Calculated properties

Formula  Space group  Method  Calculated offset of the smallest direct gap above E_g from the modified Becke–Johnson (mBJ) potential [eV]
CaAl2Si2-type BaCd₂As₂  P3̄m1  mBJ  0.06